At the optB86b-vdW on r2SCAN geometries level, Os migration by the vacancy mechanism in NiSi in Pnma (on Ni's site, paired with a vacancy of Ni, axes b < a < c) (remark: not checked against measurements; activation energies built on it missed their lab check) shows a diffusion barrier along [100] of 3.06 eV, an upper bound on the 3D migration barrier of 3.06 eV and a highest saddle-point energy for solute jumps, relative to the most stable solute–vacancy pair of 3.06 eV.
At the HSE06 level, migration of the cobalt interstitial in Si<sub>2</sub>N<sub>2</sub>O in Cmc2<sub>1</sub> (path: the lowest for long-range travel along one line, charge +1) (remark: not checked against measurements) shows an activation energy for migration of 0.26 eV.
At the RPBE+D4 level, diffusion of the interstitial C in bulk tetragonal MoSi2 (remark: the same calculation in r2SCAN missed its lab check) shows a diffusion barrier of 0.51 eV.
At the optB86b-vdW on r2SCAN geometries level, Na migration by the vacancy mechanism in OsAl in Pm-3m (on Os's site, paired with a vacancy of Os) (remark: not checked against measurements; an upper bound; activation energies built on it missed their lab check) shows a migration barrier in all three dimensions of 2.87 eV and a highest saddle-point energy for solute jumps, relative to the most stable solute–vacancy pair of 0.80 eV.
According to RPBE, diffusion of the interstitial F along the Σ7 (321)[-111] symmetric tilt grain boundary in CsCl-type RuAl (remark: not checked against measurements; some host atoms leave their sites in the lowest form) has a diffusion barrier along [-111] of 0.68 eV, a diffusion barrier along [1-45] of 1.93 eV, a minimum migration barrier over directions, relative to the bulk value of 0.58 eV and a migration barrier in the easiest direction minus the bulk's, plus the segregation energy of -1.50 eV.
At the PBEsol on r2SCAN geometries level, migration of the gold interstitial in RhSi in Pnma (c > a > b) (remark: not checked against measurements) shows a diffusion barrier along [010] of 0.84 eV, a migration barrier in all three dimensions of 1.64 eV and a dissolution energy of Au at the rate-limiting saddle point (reference: bulk gold) of 4.71 eV.
According to PBEsol, diffusion of the pair of substitutional Ti and a vacancy on Al sites along the Σ5 (310)[001] symmetric tilt grain boundary in CsCl-type IrAl (remark: not checked against measurements) has a diffusion barrier along [001] of 2.19 eV, a diffusion barrier along [1-30] of 4.50 eV, a minimum migration barrier over directions, relative to the bulk value of -1.40 eV and a migration barrier in the easiest direction minus the bulk's, plus the segregation energy of -1.76 eV.
According to r2SCAN, migration of the iron interstitial in Ta<sub>5</sub>N<sub>6</sub> in P6<sub>3</sub>/mcm (remark: not checked against measurements; the ideal crystal is unstable in this method; a lower path may be missing; may be a little too low, as the path may rely on the cell's periodic images) has an E<sub>m</sub> in the (001) plane of 3.78 eV, an upper bound on the 3D migration barrier of 6.89 eV and a dissolution energy of Fe at the rate-limiting saddle point (reference: bulk iron) of 6.10 eV.